Computed values

PBEsol predicts that diffusion of the Si vacancy along the (103)[010] symmetric tilt grain boundary in C11b MoSi2 (remark: not checked against measurements) has a ΔE_seg (reference: same defect in bulk MoSi2, negative = segregation favored) of -1.44 eV.